## ZnGe0.125Si0.875P2 in No. 122, random solid solution
HSE06 results
gaps to the conduction edge at other points (near k = (0.14, 0, 1)): 2.04 eV